Computed values

With DFT-r2SCAN, we obtain for Ir at an interstitial site in α-quartz silicon(IV) oxide [P3221] (charge -1, atom: O with 2 Si at 1.77 Å and 1 Ir at 2.05 Å, 2.0 Å from the defect) a ground-state Bader charge of O of -1.39 e and a defect-induced change in the Bader charge on oxygen of 0.23 e.
With DFT-r2SCAN, we obtain for C on the O site in ordered Hf0.5Zr0.5O2 [Pc] (polar orthorhombic phase, Hf and Zr in alternate (001) planes, charge +2, on the O site with 2 Hf at 2.12 to 2.24 Å and 2 Zr at 2.15 to 2.26 Å) an average partial charge from Bader analysis of 2 oxygen atoms 2.0 Å away from the defect center of -1.23 e, a Bader charge of one Hf atom 2.1 Å from the defect center of 2.50 e, a Bader charge of one Zr atom 2.2 Å from the defect center of 2.53 e, an average partial charge from Bader analysis of 2 oxygen atoms 2.6 Å away from the defect center of -1.35 e, a Bader charge of one O atom 2.7 Å from the defect center of -1.35 e and a Bader charge of one Zr atom 2.7 Å from the defect center of 2.66 e.
Calculations on an O atom (in C5MoO5; bonded to C, and to Si of the surface) of reacted Mo(CO)6 (split into C5MoO5 (on Si) and CO (on Si)) on unpassivated silicon (100) in the p(2×2) tilted-dimer structure (coverage 0.85 per nm²) with r2SCAN on r2SCAN+rVV10 geometries (remark: other products may be lower) yield a ground-state Bader charge of O of -1.36 e, an O Bader charge (core-hole state, incl. hole charge) of -0.84 e and a change in adsorbate Bader electron population from the ground state to the core-hole state (overestimates electron transfer) of 0.27.
Calculations on an O atom (bonded to C, and to Al of the surface) of intact adsorbed acetone on clean α-Al2O3(0001) (coverage 0.73 per nm²) with r2SCAN on r2SCAN+rVV10 geometries (remark: less sure, as electrons probably drifted into a level that the hole pulls down) yield an O Bader charge (core-hole state, incl. hole charge) of -0.76 e and a change in adsorbate Bader electron population from the ground state to the core-hole state (overestimates electron transfer) of 0.30.